{"formula": "bixbyite In2O3", "sg": "Ia-3", "case": "Co on In's site, on the In site with 6 O neighbours at a mean 2.18 Å, net spin 4 μB at charge 0 and 3 μB at charge -1", "xc": "r2SCAN + one-dimensional multiphonon theory with HSE06 coupling", "remark": "the spin is unsure; a lower electronic state was found; the carrier changes its orbital on the way; a real capture probably passes through an excited state; one charge would lose its carrier to a band; the host also self-traps holes; from an extrapolated curve; other routes probably dominate; such values missed their lab check badly, and real capture can be far faster", "σp (direct multiphonon, 300 K, q = -1) [cm²]": 1.5e-16}
{"formula": "4H-SiC", "sg": "P63mc", "case": "Si on C's site next to interstitial H, on the hexagonal site of C, net spin 1 μB at charge 0 and 0 μB at charge -1, in a metastable form at charge -1", "xc": "HISS + one-dimensional multiphonon theory with HSE06 coupling", "remark": "one charge is never the lowest (negative U); other routes probably dominate; such values missed their lab check badly, and real capture can be far faster", "σp (direct multiphonon, 300 K, q = -1) [cm²]": 1e-17}
{"formula": "Si", "case": "Ga_Si–Ga_Si center, spin state with total moment 1 μB for defect charge -1 and 0 μB for defect charge -2", "xc": "HSE06 + one-dimensional multiphonon theory", "remark": "the pair isn't bound at some charges; from an extrapolated curve; other routes probably dominate; such values missed their lab check badly, and real capture can be far faster", "σp (direct multiphonon, 300 K, q = -2) [cm²]": 5.5e-21, "σp (direct multiphonon, 150 K, q = -2) [cm²]": 1.9e-22, "σp (direct multiphonon, 450 K, q = -2) [cm²]": 8.5e-20, "direct multiphonon rate coefficient for hole capture at T = 300 K into the defect with initial charge q = -2 [cm³/s]": 8.5e-14, "local Arrhenius activation energy of the cross-section for capturing a hole at charge -2, near 300 K [eV]": 0.16}
{"formula": "wurtzite BeO", "sg": "P6_3mc", "case": "B_Be center, spin state with total moment 1 μB for defect charge -2 and 0 μB for defect charge -3, metastable form of the defect at charge -3", "xc": "r2SCAN + one-dimensional multiphonon theory with HSE06 coupling", "remark": "it has rearranged away from the named sites; one charge is never the lowest (negative U); the repulsion is overstated; depends on where the coupling is taken; such values missed their lab check badly, and real capture can be far faster", "electron capture cross-section σn at 300 K via direct multiphonon emission, defect charge q = -2 before capture [cm²]": 2.7e-22}
{"formula": "ZnO", "case": "In_Zn–V_Zn center, spin state with total moment 1 μB for defect charge 0 and 0 μB for defect charge -1", "xc": "HSE06 + one-dimensional multiphonon theory", "remark": "such values missed their lab check badly, and real capture can be far faster", "electron capture cross-section σn at 300 K via direct multiphonon emission, defect charge q = 0 before capture [cm²]": 1.2e-18, "electron capture cross-section σn at 150 K via direct multiphonon emission, defect charge q = 0 before capture [cm²]": 2.8e-19, "electron capture cross-section σn at 450 K via direct multiphonon emission, defect charge q = 0 before capture [cm²]": 3.1e-18, "electron capture coefficient Cn at 300 K by direct multiphonon capture, initial charge state 0 [cm³/s]": 2.7e-11, "Eσ for electron capture near 300 K, initial charge state q = 0 [eV]": 0.06}
{"formula": "InGaZnO4", "sg": "P2/m", "case": "Mg on Zn's site next to Zn on Ga's site, with its cations ordered, net spin 1 μB at charge 0 and 0 μB at charge -1", "xc": "HISS + one-dimensional multiphonon theory with HSE06 coupling", "remark": "from an extrapolated curve; near or past the s-wave limit, so it only shows fast capture; such values missed their lab check badly, and real capture can be far faster", "σp (direct multiphonon, 300 K, q = -1) [cm²]": 3.4e-13}
{"formula": "monoclinic HfO2", "case": "Nb_Hf–H_i center, spin state with total moment 0 μB for defect charge 0 and 1 μB for defect charge -1", "xc": "r2SCAN + one-dimensional multiphonon theory with HSE06 coupling", "remark": "from an extrapolated curve; such values missed their lab check badly, and real capture can be far faster", "electron capture cross-section σn at 300 K via direct multiphonon emission, defect charge q = 0 before capture [cm²]": 7.9e-15}
{"formula": "monoclinic ZrO2", "sg": "P21/c", "case": "Mg on Zr's site, net spin 1 μB at charge +1 and 0 μB at charge 0", "xc": "HSE06 + one-dimensional multiphonon theory", "remark": "the same atoms are lower as another defect; the host also self-traps holes; from an extrapolated curve; near or past the s-wave limit, so it only shows fast capture; such values missed their lab check badly, and real capture can be far faster", "σp (direct multiphonon, 300 K, q = 0) [cm²]": 1.4e-14, "σp (direct multiphonon, 150 K, q = 0) [cm²]": 1.9e-14, "σp (direct multiphonon, 450 K, q = 0) [cm²]": 1.2e-14, "direct multiphonon rate coefficient for hole capture at T = 300 K into the defect with initial charge q = 0 [cm³/s]": 9.2e-08, "local Arrhenius activation energy of the cross-section for capturing a hole at charge 0, near 300 K [eV]": -0.01}
{"formula": "rhombohedral LaAlO3", "sg": "R-3c", "case": "Cu on Al's site, net spin 1 μB at charge -1 and 0 μB at charge -2", "xc": "HISS + one-dimensional multiphonon theory with HSE06 coupling", "remark": "such values missed their lab check badly, and real capture can be far faster", "electron capture cross-section σn at 300 K via direct multiphonon emission, defect charge q = -1 before capture [cm²]": 5.4e-17}
{"formula": "low quartz (SiO2)", "case": "As_Si–C_O center, spin state with total moment 0 μB for defect charge +1 and 1 μB for defect charge 0", "xc": "HISS + one-dimensional multiphonon theory with HSE06 coupling", "remark": "it has rearranged away from the named sites; the same atoms are lower as another defect; depends on where the coupling is taken; such values missed their lab check badly, and real capture can be far faster", "σp (direct multiphonon, 300 K, q = 0) [cm²]": 2.5e-23}
{"formula": "beta-Ga2O3", "sg": "C2/m", "case": "O_i center, spin state with total moment 1 μB for defect charge -1 and 0 μB for defect charge -2, metastable form of the defect at charge -2", "xc": "HSE06 + one-dimensional multiphonon theory", "remark": "one charge is never the lowest (negative U); other routes probably dominate; depends on where the coupling is taken; such values missed their lab check badly, and real capture can be far faster", "electron capture cross-section σn at 300 K via direct multiphonon emission, defect charge q = -1 before capture [cm²]": 2.1e-20, "electron capture cross-section σn at 150 K via direct multiphonon emission, defect charge q = -1 before capture [cm²]": 2.8e-22, "electron capture cross-section σn at 450 K via direct multiphonon emission, defect charge q = -1 before capture [cm²]": 1.3e-19, "electron capture coefficient Cn at 300 K by direct multiphonon capture, initial charge state -1 [cm³/s]": 4.7e-13, "Eσ for electron capture near 300 K, initial charge state q = -1 [eV]": 0.14}
{"formula": "AlN", "case": "Mg_Al–H_i center, spin state with total moment 0 μB for defect charge 0 and 1 μB for defect charge -1, metastable form of the defect at charge -1", "xc": "HISS + one-dimensional multiphonon theory with HSE06 coupling", "remark": "one charge is never the lowest (negative U); one vibration describes it poorly; such values missed their lab check badly, and real capture can be far faster", "electron capture cross-section σn at 300 K via direct multiphonon emission, defect charge q = 0 before capture [cm²]": 3.4e-18}